Calculated properties

La2Ag3Cu (space group Pmm2) by DFT (PBEsol) -> theoretical band gap 0.00 eV